DFT results

compound & symmetry & case & method & remark & density of states within about 0.4 eV of the Fermi level [states/eV per atom] \\
\hline
CuSnO2 (copper tin oxide) & P4mm & In_{Cu} defect, 1 in 8 & PBE+D3(BJ) & - & 0.277 \\
Pd & Fm-3m & H_{i}^{0} defect, 27-atom cell & PBE+D2 & doubtful: the average over energy may be far from the value at the Fermi level itself, and can even change the other way & 1.473 \\
delta′-Ti2N & I41/amd & neutral H interstitial, 30-atom cell & DFT-PBE & - & 0.500 \\
shandite Rh3Sn2S2 & R-3m & - & DFT-PBEsol & - & 0.455 \\
Au-Bi-In-Sn compound Au3Bi3In2Sn & P3m1 & - & revTPSS & - & 0.427 \\
Ni3S4 & I41/amd & - & DFT (r2SCAN) & - & 0.562 \\
Ti3C2Ge & P63/mmc & B substituting for C, 25% B & DFT (r2SCAN) & doubtful: the average over energy may be far from the value at the Fermi level itself, and can even change the other way & 0.342 \\
Ir3Al & Pm-3m & neutral Ir-on-Al antisite, 32-atom cell & TPSS & - & 0.835 \\